r2SCAN ΔSCF on HSE06 geometries gives a Ge atom (bonded to 4 Si at 2.39 to 2.40 Å; 3.9 Å from the defect's centre; 0.7 Å into the Si0.5Ge0.5 from the interface) at a Si vacancy (charge 0; 3.5 Å into the Si0.5Ge0.5 from the interface) in a stack of coherent epitaxial Si0.5Ge0.5 film on Si(001) (remark: atoms' shifts narrowly missed their lab check; one small model of the interface) a defect-induced shift in the Ge 2p binding energy of the same atom of -0.12 eV.